[PBEsol + spin-orbit coupling + Landauer transport] B solute at the Ir Σ5(210)[001] STGB (fcc), interstitial solute, N/A = 1.21 nm⁻² (remark: the same calculation in r2SCAN missed its lab check on pure metals' clean boundaries; may not be converged): specific resistance added to the clean boundary's = 0.004 fΩ m², specific resistance = 0.500 fΩ m², mean electron reflection probability = 49.4 %, Landauer conductance per area = 0.9891 ×10¹⁵ S/m²
[HISS + transition-state theory with a kT/h prefactor] O vacancy near the interface of Al2O3 on cation-terminated In0.5Ga0.5As(001), 5.8 Å into the amorphous Al2O3 from interface 1, the upper cation-terminated (001) face of In0.5Ga0.5As against Al2O3, total charge +2, reaction: H in the O vacancy + H on a nearby anion → the vacancy + H2 (remark: one path at one site in one model; not checked against measurements): log10 of the zero-point-corrected forward rate per second (at 125 °C) = 8.0, log10 of the zero-point-corrected forward rate per second (at 400 °C) = 10.2
[HSE06 hybrid DFT] 4H-SiC [P63mc], As on Si's site next to interstitial O, in its lowest form at each charge (remark: not checked against measurements): change in formation energy at a hydrostatic volume change of -1.5% (charge -1, Fermi level at the valence band top) = 253 meV, change in formation energy at a hydrostatic volume change of +1.5% (charge -1, Fermi level at the valence band top) = -246 meV, change in formation energy at -2% biaxial strain in the (001) plane (charge -1, Fermi level at the valence band top) = 462 meV, change in formation energy at +2% biaxial strain in the (001) plane (charge -1, Fermi level at the valence band top) = -657 meV, change in formation energy at -1% strain under uniaxial stress along [100] in the most favourable orientation (charge -1, Fermi level at the valence band top) = 32 meV, change in formation energy at +1% strain under uniaxial stress along [100] in the most favourable orientation (charge -1, Fermi level at the valence band top) = -150 meV
[PBEsol (partly with r²SCAN force constants) + T-matrix and Boltzmann transport] GaP, La dopant on a Ga site, neutral charge state (remark: the same calculation in r2SCAN missed its lab check; from a small supercell, whose images affect the defect strongly; rough, as an atom is too loosely held to be harmonic): lattice thermal conductivity at 300 K (1e17 defects/cm³) = 96.2 W/(m K), lattice thermal conductivity at 300 K (1e18 defects/cm³) = 90.9 W/(m K), lattice thermal conductivity at 300 K (1e19 defects/cm³) = 63.8 W/(m K), lattice thermal conductivity at 300 K (1e20 defects/cm³) = 25.5 W/(m K), lattice thermal conductivity at 300 K (1e21 defects/cm³) = 7.50 W/(m K)
[PBE0-D3(BJ)] gas-phase reaction Si(NMe2)3(hfac) → Si(NMe2)3 + hfac, hfac: hexafluoroacetylacetonato: shortest Si-O distance to the leaving ligand in the reactant = 1.706 Å, longest Si-O distance to the leaving ligand in the reactant = 3.446 Å, total Wiberg-Mayer bond order to the leaving ligand = 0.59, relaxed force constant of the bond that breaks = 294 N/m, Bader charge on the leaving ligand in the reactant = -0.89 e, electronic dissociation energy to unrelaxed fragments = 506 kJ/mol
[r2SCAN meta-GGA] wurtzite AlN alloyed with Ca and Ti at 16.7% and 16.7% of the cation sites, respectively, (0001) film, εxx = εyy = +3%, single SQS cell (Al32Ca8Ti8N48) (remark: not checked against measurements): static permittivity perpendicular to c (at fixed strain) = 10.94, static permittivity along c (at fixed strain) = 13.37
[rev-vdW-DF2//r²SCAN+rVV10] hydroxylated m-ZrO2(001) with 7.5 bridging OH groups per nm², reaction O-H* + Zr(NEtMe)4 → O-Zr(NEtMe)3* + HNEtMe (first ligand exchange), surface cell area 1.07 nm² (remark: r2SCAN+rVV10 missed its lab check on barriers; crowded by its periodic images): activation barrier (from the adsorbed state) = 0.02 eV, transition-state energy (relative to the separated reactants) = -1.81 eV, reverse barrier (from the adsorbed products) = 0.29 eV
[PBE0-D3(BJ)//ωB97X-D3(BJ)] gas-phase dissociative ionization e⁻ + c-C4F8O → C4F7O⁺ (SMILES F[C]1OC(F)(F)C(F)(F)C1(F)F) + F + 2 e⁻, parent molecule: octafluorotetrahydrofuran: thermochemical threshold energy at 0 K = 13.32 eV
[rev-vdW-DF2 on r²SCAN+rVV10 geometries] one cobalt atom on free-standing graphene with a six-atom hole (one ring) whose 6 rim atoms are replaced by oxygen (remark: the same calculation in r2SCAN+rVV10 missed its lab check): binding energy (at its deepest site, against the free atom, positive if bound) = 1.07 eV, energy relative to the free atom (at the transition state for passing through) = -0.25 eV, energy relative to an adatom on the pristine sheet (at its deepest site) = -0.29 eV, energy relative to an adatom on the pristine sheet (at the transition state for passing through) = 0.53 eV
[RPBE//r²SCAN+rVV10] hydroxylated (101) surface of α-cristobalite SiO2, 4.9 OH nm⁻², all single silanols, reaction Hf-O-H* + Zr(NMe2)4 → Hf-O-Zr(NMe2)3* + HNMe2 (next cycle's ligand exchange; following O-H* + HfCl4 → O-HfCl3* + HCl and then O-HfCl3* + H2O → O-HfCl2(OH)* + HCl and then O-HfCl2(OH)* + H2O → O-HfCl(OH)2* + HCl and then O-HfCl(OH)2* + H2O → O-Hf(OH)3* + HCl; the grafted Hf is bonded to one O and one OH of the surface), surface cell area 1.63 nm² (remark: not checked against measurements): adsorption energy before reaction (negative if bound) = 0.12 eV, reaction energy (from the separated reactants to the separated products) = -0.41 eV, reaction energy (from the separated reactants to the separated products, at the best site found) = -0.56 eV, reaction energy (from the separated reactants to the adsorbed products, before desorption) = -0.70 eV, desorption energy of the gaseous product = 0.29 eV
[CCSD(T)//ωB97X-D3(BJ)] gaseous SiH3Et, name: ethylsilane (remark: not checked against measurements): vertical ionization energy = 10.97 eV, adiabatic ionization energy = 9.83 eV
[LAK on r²SCAN geometries] InGaZnO4 (amorphous), O atom (bonded to 2 In, 1 Ga and 1 Zn; to 1 In, 1 Ga and 1 Zn without the defect; 2.72 Å from the defect) at interstitial H (charge -1; as H on metal; nearest metals Zn at 1.8 Å, In at 1.8 Å, In at 2.6 Å, In at 3.2 Å and Ga at 3.3 Å) (remark: such values missed their lab check; a learned potential made the glass; usually not the lowest form at this charge; includes a lasting rearrangement of the glass; the sign means little, as η is near 1): quadrupole coupling C_Q of ¹⁷O = -2.31 MHz
[r²SCAN+rVV10] the fcc Cu(111) / one sheet of 2H-TaS2 / fcc Cu(111) junction, listed from the bottom up, matched at 12:7:12 surface cells, strained by up to 0.4%, each crystal's close-packed rows turned from the last one's by 11° then 11°, the two leads aligned, taking the sheet's zigzag rows (remark: an idealized interface): interlayer spacing (between the 2H-TaS2 and the upper Cu) = 2.20 Å, shortest S-Cu distance (between the 2H-TaS2 and the upper Cu) = 2.27 Å, shortest Ta-Cu distance (between the 2H-TaS2 and the upper Cu) = 3.75 Å
[ωB97M-V//ωB97X-D3(BJ)] gas-phase ion-pair formation e⁻ + PO(OMe)2 → P(OMe)2⁺ + O⁻ + e⁻ (remark: not checked against measurements): thermochemical threshold energy at 0 K = 10.22 eV
[r²SCAN on HSE06 geometries] Si, substitutional Zn next to a Fe interstitial defect, charge 0, spin 2, about Cs symmetry, nucleus: Si with 4 Si at 2.36 to 2.40 Å and 1 Fe at 2.91 Å, 2.91 Å from the atom with the most spin, mean of 2 alike (remark: the isotropic part lacks core polarization): isotropic ²⁹Si hyperfine coupling a = -6.59 MHz, axial ²⁹Si hyperfine coupling b (A∥ = a + 2b) = -0.50 MHz
[r²SCAN+rVV10//PBE0-D3(BJ)] the gas-phase reaction MoCl4 → MoCl3 + Cl: reaction enthalpy at 298 K = 359.7 kJ/mol
[PBEsol on HSE06 geometries] SiO2-on-silicon system with (111) substrate orientation, Si dangling bond (backed by three Si, a centre of the Pb family) (charge 0; spin moment 1 μB; 0.9 Å into the Si from the interface; nearest its centre are Si at 0.0 Å, Si at 2.3 Å and Si at 2.3 Å) in a stack (remark: atoms' shifts narrowly missed their lab check; one small model of the interface): initial-state O 1s binding-energy shift caused by the defect (one atom 3.9 Å from the defect's centre) = -0.02 eV, initial-state Si 2p binding-energy shift caused by the defect (one atom 4.1 Å from the defect's centre) = -0.02 eV
[transition-state theory on ωB97M-V//r²SCAN+rVV10] hydroxylated α-Al2O3 substrate, (0001) face, bridging OH site density 15.3 nm⁻², reaction O-MoCl4* + H2O → O-MoCl3(OH)* + HCl (co-reactant's ligand exchange; following O-H* + MoCl5 → O-MoCl4* + HCl; the grafted Mo is bonded to one O of the surface), surface cell area 1.37 nm² (remark: r2SCAN+rVV10 missed its lab check on barriers; the products lie above the transition state): log10 of the rate of crossing the barrier in s⁻¹ (from the gas at 1 Torr, per free site, 100 °C) = -1.1, log10 of the rate of crossing the barrier in s⁻¹ (from the gas at 1 Torr, per free site, 200 °C) = -0.5, log10 of the rate of crossing the barrier in s⁻¹ (from the gas at 1 Torr, per free site, 300 °C) = -0.1, log10 of the rate of crossing the barrier in s⁻¹ (from the gas at 1 Torr, per free site, 400 °C) = 0.3, log10 of the rate constant of crossing the barrier in s⁻¹ (from the adsorbed state, 100 °C) = 0.5, log10 of the rate constant of crossing the barrier in s⁻¹ (from the adsorbed state, 200 °C) = 3.0
[transition-state theory on r²SCAN+rVV10] amorphous Si3N4 terminated with 4.3 F atoms and 4.3 NH groups per nm², etch step (*N)2SiF2 + CH3F(g) → (*N)SiF3 + *N(CH3) (CH3F breaking the Si-N back bond; once the site has reacted with 1 HF), Si center, neighbors before reaction F (1.58 Å), F (1.58 Å), N (1.72 Å) and N (1.74 Å), scission of the 1.72 Å bond, 1.16 nm² cell (remark: this method missed its lab check on barriers; its edge-sharing tetrahedra may be unusually reactive; one patch of a glass that a learned potential made; one site of one small amorphous model; the surface is metastable, as it has a lower form): log10 of the rate of crossing the barrier in s⁻¹ (from the gas at 1 Torr, per free site, 25 °C) = -37.8, log10 of the rate of crossing the barrier in s⁻¹ (from the gas at 1 Torr, per free site, 250 °C) = -20.7, log10 of the rate of crossing the barrier in s⁻¹ (from the gas at 1 Torr, per free site, 600 °C) = -11.3, log10 of the rate constant of crossing the barrier in s⁻¹ (from the adsorbed state, 25 °C) = -34.4, log10 of the rate constant of crossing the barrier in s⁻¹ (from the adsorbed state, 250 °C) = -14.9, log10 of the rate constant of crossing the barrier in s⁻¹ (from the adsorbed state, 600 °C) = -4.5
[ωB97M-V//ωB97X-D3(BJ)] non-resonant production of the Mo⁺/O⁻ ion pair by electron impact on gaseous MoO (remark: not checked against measurements; unsure, as CCSD(T) disagrees): thermochemical threshold energy at 0 K = 10.61 eV
[r2SCAN meta-GGA] Al [Fm-3m], Ge substituting for Al at the unstable stacking fault for 1/6[11-2] slip on (111): distance from Ge to its nearest atom (on the site nearest the fault plane) = 2.802 Å, distance from Ge to its nearest atom (far from the fault) = 2.84 Å, relaxation volume (far from the fault) = 1.8 Å³
[r²SCAN with HSE06 band edges] anatase TiO2 [I41/amd], interstitial Al, with the pure elements as reservoirs (remark: a lower state may be missing; not checked against measurements): formation energy with Fermi level in mid gap = -6.94 eV, most stable charge with Fermi level in mid gap = 3 e
[LAK ΔSCF on r²SCAN geometries] TiN(001)/a-HfO2/TiN(001) stack with 5.2 extra O atoms per nm², N atom (bonded to 1 Si at 1.74 Å and 3 Ti at 2.03 to 2.11 Å; bonded to the added Si; in the electrode's outer plane) at Si on Ti's site (0.9 Å outside the electrode's outer plane) in a stack (remark: atoms' shifts narrowly missed their lab check; one small model of the interface; the stack has a lower, rebuilt form; includes a wider rearrangement of the stack; atoms move off their sites): core-level N 1s binding-energy shift (relative to the same atom without the defect) = -0.10 eV
[LDA on r²SCAN+rVV10 geometries] short-circuited WN(0001)/Hf0.5Zr0.5O2(001)/WN(0001) capacitor with a polar Pca2_1 film and W-terminated electrodes, monodomain ordered-alloy ferroelectric 8 cation layers thick, NiAs-type WN constrained to its in-plane lattice, abrupt interfaces, polarization with respect to Fm-3m fluorite (remark: the same calculation in HSE06 missed its lab check; the electrode is strained by up to 7.2%): electron barrier (interface that the polarization points away from) = 1.81 eV, electron barrier (interface that the polarization points toward) = 1.75 eV, hole barrier (interface that the polarization points away from) = 2.19 eV, hole barrier (interface that the polarization points toward) = 2.25 eV